Computed values

crystal	space group	theory	result
wurtzite Si0.5Ge0.5	-	MACE-MPA-0 (machine-learned potential)	G_Hill 46.44 GPa; VRH Young's modulus 116.0 GPa; energy per atom referenced to the P-6m2 structure 13.23 meV/atom; νH 0.249; empirically predicted hardness HV 7.012 GPa; polycrystalline longitudinal sound velocity 6.032 km s⁻¹
NaTlZn2F6	Pmm2	GGA-PBEsol	G_Hill 27.08 GPa; VRH Young's modulus 72.63 GPa; νH 0.341; polycrystalline longitudinal sound velocity 4.380 km s⁻¹; polycrystalline transverse sound velocity 2.152 km s⁻¹
NbW2MoSi8	P2/m	PET-MAD-S 1.6 (machine-learned potential)	G_Hill 168.8 GPa; VRH Young's modulus 388.8 GPa
WO3	Pm-3m	GGA-PBE	G_Hill 126.8 GPa; VRH Young's modulus 322.4 GPa; energy per atom referenced to the P6/mmm structure -1.77 meV/atom; νH 0.272; polycrystalline longitudinal sound velocity 7.693 km s⁻¹
ordered Ba0.5Sr0.5Sn3	Fm-3m	PET-MAD-S 1.6 (machine-learned potential)	G_Hill 19.16 GPa; VRH Young's modulus 49.72 GPa; elastic stiffness coefficient c11 58.79 GPa; elastic stiffness coefficient c12 32.04 GPa; elastic stiffness coefficient c44 24.37 GPa; νH 0.298
BaTi2SnO6	P4/mmm	MACE-MPA-0+D3(BJ) (machine-learned potential)	G_Hill 86.54 GPa; VRH Young's modulus 224.0 GPa; elastic stiffness coefficient c11 292.3 GPa; elastic stiffness coefficient c12 123.8 GPa; elastic stiffness coefficient c13 121.7 GPa; elastic stiffness coefficient c33 316.6 GPa
ThGeSe	I4/mmm	PET-MAD-S 1.6 (machine-learned potential)	G_Hill 54.86 GPa; VRH Young's modulus 136.9 GPa; elastic stiffness coefficient c11 155.4 GPa; elastic stiffness coefficient c12 59.88 GPa; elastic stiffness coefficient c13 58.74 GPa; elastic stiffness coefficient c33 149.0 GPa
La2Se3	R-3m	PBE+D3(BJ)	G_Hill 11.47 GPa; VRH Young's modulus 30.55 GPa; elastic stiffness coefficient c11 69.55 GPa; elastic stiffness coefficient c12 25.23 GPa; elastic stiffness coefficient c13 18.06 GPa